Calculated properties

Ir(CH2CHCH2)(CO)* → Ir(CH2CHCH2)* + CO* on Al/Ir-terminated IrAl(110) by r2SCAN+rVV10//rev-vdW-DF2 (remark: the same calculation in rev-vdW-DF2 missed its lab check) -> activation energy from the adsorbed reactant 0.68 eV
BO on Si-terminated tetragonal MoSi2(112) by rev-vdW-DF2 -> net Bader charge of the adsorbate -1.25 e, work function shift on adsorption at 1 adsorbate per 1.24 nm² 0.12 eV, ω_max of the adsorbate (harmonic) 1235 1/cm